Calculated properties

When Pb substituting for Sb (site 2 of 2) in La8Sb5Te in I-4 (1 in 10) is calculated with AM05, the mean density of states in a window of roughly ±0.4 eV centred on EF is 0.954 states/eV per atom.
We ran GGA-PBEsol on a Va_{Mg}× center (site 1 of 5) in Mg₁₂In₃Bi in P4/mmm (32 atoms/cell) and found that its mean density of states in a window of roughly ±0.4 eV centred on EF is 0.416 states/eV per atom.
When ScTiNi in P6̄2m is calculated with SCAN+rVV10, the mean density of states in a window of roughly ±0.4 eV centred on EF is 0.796 states/eV per atom.
When TaNb₃Mo in P1̄ is calculated with optB88-vdW, the mean density of states in a window of roughly ±0.4 eV centred on EF is 1.112 states/eV per atom.
When Ca₄Ga₈SnGe₃ in I4/mmm is calculated with r²SCAN, the mean density of states in a window of roughly ±0.4 eV centred on EF is 0.411 states/eV per atom.
When a neutral Hf vacancy in HfGaS in P4/nmm (24-atom cell) is calculated with LDA+SOC, the mean density of states in a window of roughly ±0.4 eV centred on EF is 0.483 states/eV per atom.
We ran r2SCAN+SOC on a Va_{Sr}× center (14-fold site) in Ba₄Sr₅Ir in I4/mmm (30 atoms/cell) and found that its mean density of states in a window of roughly ±0.4 eV centred on EF is 1.174 states/eV per atom.
We ran rMS-RPBEl on Ti₂Nb₂Mo₅ in Immm and found that its mean density of states in a window of roughly ±0.4 eV centred on EF is 0.945 states/eV per atom.
When a Co_{Zr} center in AlB2-type ZrB₂ (substitution level 1/8) is calculated with LDA, the mean density of states in a window of roughly ±0.4 eV centred on EF is 0.247 states/eV per atom, the electron spin polarization in an energy window around EF is -16.95 %, the total magnetic moment per cell is 1.233 Bohr magnetons and the maximum local spin moment is 1.038 Bohr magnetons.
We ran GGA-PBEsol on a Va_{Pd}× center (8-fold site) in MgTi₂Pd₄Zn in R3̄m (32 atoms/cell) and found that its mean density of states in a window of roughly ±0.4 eV centred on EF is 0.844 states/eV per atom.
We ran HSE on TaMo₃S₃Se₅ in P3m1 and found that its mean density of states in a window of roughly ±0.4 eV centred on EF is 0.169 states/eV per atom.
We ran GGA-PBEsol on Cd substituting for Bi in Sc4C2Bi in R-3m (1 in 4) and found that its mean density of states in a window of roughly ±0.4 eV centred on EF is 0.651 states/eV per atom.
When a Co_{Ni} center (site 3 of 4) in MnFe₄PdNi₄ in P4mm (25% Co-doped) is calculated with SCAN+rVV10, the mean density of states in a window of roughly ±0.4 eV centred on EF is 0.641 states/eV per atom, the electron spin polarization in an energy window around EF is -54.12 %, the total magnetic moment per cell is 19.42 Bohr magnetons and the maximum local spin moment is 3.727 Bohr magnetons.
When a F_{C} center in NaCl-type HfC (12.5% F-doped) is calculated with GGA-PBEsol, the mean density of states in a window of roughly ±0.4 eV centred on EF is 0.235 states/eV per atom.
When a Va_{W}× center (next to 4 Mo, 4 Ni and 4 W) in W₃Mo₃Ni₂ in P4mm (32 atoms/cell) is calculated with r2SCAN+rVV10, the mean density of states in a window of roughly ±0.4 eV centred on EF is 0.864 states/eV per atom.
When a Pd_{In} center in rock-salt InAs in Fm3̄m (substitution level 1/16) is calculated with r²SCAN, the mean density of states in a window of roughly ±0.4 eV centred on EF is 0.475 states/eV per atom.
We ran AM05 on NbCrP in P31m and found that its mean density of states in a window of roughly ±0.4 eV centred on EF is 0.851 states/eV per atom and its maximum local spin moment is 0.002 Bohr magnetons.
When MgV4O10 in Amm2 is calculated with r²SCAN, the mean density of states in a window of roughly ±0.4 eV centred on EF is 0.191 states/eV per atom, the electron spin polarization in an energy window around EF is 94.33 % and the maximum local spin moment is 0.663 Bohr magnetons.
We ran HSE on a neutral Zn vacancy in La2Zn2Al3 in P21/m (28-atom cell) and found that its mean density of states in a window of roughly ±0.4 eV centred on EF is 0.525 states/eV per atom.
When Ti₃Ni₃Ge₂Si in P6̄2m is calculated with LDA, the mean density of states in a window of roughly ±0.4 eV centred on EF is 0.737 states/eV per atom.
We ran mBEEF on Ti in P6/mmm and found that its mean density of states in a window of roughly ±0.4 eV centred on EF is 1.043 states/eV per atom.
When Sn₄SiGe₃ in Pmm2 is calculated with TM, the mean density of states in a window of roughly ±0.4 eV centred on EF is 0.132 states/eV per atom.
When a neutral Al vacancy (5-fold site) in La2Pt4GaAl3 in P-4m2 (40-atom cell) is calculated with r²SCAN, the mean density of states in a window of roughly ±0.4 eV centred on EF is 0.621 states/eV per atom.
When a neutral Ag vacancy in LaAgGa6 in P4/mmm (32-atom cell) is calculated with r2SCAN+SOC, the mean density of states in a window of roughly ±0.4 eV centred on EF is 0.278 states/eV per atom.